First-principles data

## fluorite-type Al2Cu
r2SCAN meta-GGA results
density: 4.14 g/cm³
cohesive energy: 3.90 eV/atom
states at Fermi level: 0.271 per eV per atom
experimental value: Al2Cu (θ, I4/mcm): density 4.36 g/cm³

## Al2O3 (#148)
r2SCAN meta-GGA results
density: 3.86 g/cm³
energy above competing phases: 86 meV/atom
cohesive energy: 6.36 eV/atom
experimental value: Al2O3 (phase not stated): density 3.97 g/cm³ (298 K, fibers), cohesive energy 3081.9 kJ/mol, or 6.3883 eV per atom (atomization enthalpy from thermochemical formation enthalpies)

## Be2C5Ti4 (#166)
r2SCAN meta-GGA results
density: 4.30 g/cm³
cohesive energy: 6.48 eV/atom
states at Fermi level: 0.119 per eV per atom

## CoHf2Mn3 (#212)
r2SCAN meta-GGA results
density: 10.39 g/cm³
energy above competing phases: 34 meV/atom
cohesive energy: 4.74 eV/atom
states at Fermi level: 0.37 per eV per atom

## O6RuTi2 (#136)
r2SCAN meta-GGA results
density: 5.13 g/cm³
energy above competing phases: 58 meV/atom
cohesive energy: 6.19 eV/atom

## Cu3H3Pd4 (#107)
r2SCAN+rVV10 results
density: 10.16 g/cm³
energy above competing phases: 22 meV/atom

## Be2FeNi (#123)
r2SCAN meta-GGA results
density: 6.05 g/cm³
energy above competing phases: 42 meV/atom
cohesive energy: 4.51 eV/atom
states at Fermi level: 0.36 per eV per atom

## Ca2GeSe3 (#8)
r2SCAN+rVV10 results
density: 4.27 g/cm³
energy above competing phases: 57 meV/atom
cohesive energy: 4.35 eV/atom